Calculated properties

1. surface step Hf(NH2)Br* + H* → Hf(NH2)* + HBr* on the Hf/N-terminated (100) face of HfN: optB88-vdW//rev-vdW-DF2 (remark: the same calculation in rev-vdW-DF2 missed its lab check; freeing the products takes more than this barrier; the path's real top is probably higher; probably too high; only an estimate, as no saddle converged; a reactant or product has no intact minimum) activation barrier with respect to the separately adsorbed reactants 3.56 eV
2. the reaction Ru(C2H5)Cp(CO)2* + H* → Ru(C2H5)(CO)2* + CpH* on Ru(10-15) precovered with 11.8 H per nm², 1.69 nm² cell: r2SCAN+rVV10//rev-vdW-DF2 (remark: the same calculation in rev-vdW-DF2 missed its lab check on clean surfaces' barriers; only an estimate, as no saddle converged) activation barrier with respect to the separately adsorbed reactants 2.88 eV
3. the reaction CuI* + Al* → AlI* + Cu* on Al/Cu-terminated η2-CuAl(001) (axes b < c < a): r2SCAN+rVV10//rev-vdW-DF2 (remark: the same calculation in rev-vdW-DF2 missed its lab check) activation barrier with respect to the separately adsorbed reactants 0.80 eV
4. conversion of surface-bound cyclo[C(O)CCHCHCHCH] to cyclo[C(O)CCCHCHCH] by O adatoms, with OH* as co-product, on Ir(100): optB88-vdW//rev-vdW-DF2 (remark: the same calculation in rev-vdW-DF2 missed its lab check; the barrier may be too low, as DFT didn't follow the whole path) activation barrier with respect to the separately adsorbed reactants 1.02 eV
5. AlI3* + CuI* → AlI4* + Cu* on Al/Cu-terminated θ-CuAl2(101): rev-vdW-DF2 (remark: this method missed its lab check; further bonds break past the saddle; the top lies below the separated reactants or products) activation barrier with respect to the separately adsorbed reactants 0.45 eV
6. the reaction HI* + O* → OH* + I* on Si-terminated Mo5Si3(110): r2SCAN+rVV10//rev-vdW-DF2 (remark: the same calculation in rev-vdW-DF2 missed its lab check) activation barrier with respect to the separately adsorbed reactants 0.26 eV
7. conversion of surface-bound cyclo[C(CH2CH3)CH(O)CHCHCH] to cyclo[C(CHCH3)CH(O)CHCHCH] by O adatoms, with OH* as co-product, on Rh(100): optB88-vdW//rev-vdW-DF2 (remark: the same calculation in rev-vdW-DF2 missed its lab check) activation barrier with respect to the separately adsorbed reactants 0.93 eV
8. surface step H2O* + Cl* → HCl* + OH* on the Si/Ti-terminated (0001) face of Ti5Si3: optB88-vdW//rev-vdW-DF2 (remark: the same calculation in rev-vdW-DF2 missed its lab check; the program warned about an electronic state) activation barrier with respect to the separately adsorbed reactants 1.25 eV
9. the reaction WO2Cl2* + H* → WO2Cl* + HCl* on Si-terminated tetragonal WSi2(112) precovered with 7.2 H per nm², 1.24 nm² cell: RPBE//rev-vdW-DF2 (remark: the layer rearranges into a higher form than its reference, and a lower one may exist) activation barrier with respect to the separately adsorbed reactants 1.69 eV, TS energy shift, covered minus clean surface, gas-referenced 0.53 eV
10. Langmuir–Hinshelwood step MoI4* + H* → MoI3* + HI* on the (110) surface of Mo precovered with 10.7 H per nm², 1.12 nm² cell: optB88-vdW//rev-vdW-DF2 (remark: the same calculation in rev-vdW-DF2 missed its lab check on clean surfaces' barriers; it may split as it lands; the barrier may be too high, as the path starts above the reactants' lowest state; close to its periodic image, so may depend on the cell's size; only an estimate, as no saddle converged) activation barrier with respect to the separately adsorbed reactants 2.37 eV
11. the reaction H2* + O* → OH* + H* on Al/Ru-terminated RuAl(110): optB88-vdW//rev-vdW-DF2 (remark: the same calculation in rev-vdW-DF2 missed its lab check; DFT didn't follow the whole path) activation barrier with respect to the separately adsorbed reactants 1.35 eV
12. Ni(CH2CHCH2)* + H* → Ni* + CH3CHCH2* step on the Al-terminated (100) facet of NiAl: RPBE//rev-vdW-DF2 (remark: a lower minimum lies just before the saddle) activation barrier with respect to the separately adsorbed reactants 1.35 eV